[PBEsol] HfSn3S8 [#166]: theoretical band-gap energy = 0.6 eV